Computed values

According to DFT (r2SCAN), ordered W0.5Mo0.5 (Cmmm) has an interband ε2 (0.5 eV) of 19, an interband ε2 (0.75 eV) of 24, an interband ε2 (1 eV) of 20, an interband ε2 (1.25 eV) of 17, an interband ε2 (1.5 eV) of 20 and an interband ε2 (2 eV) of 29.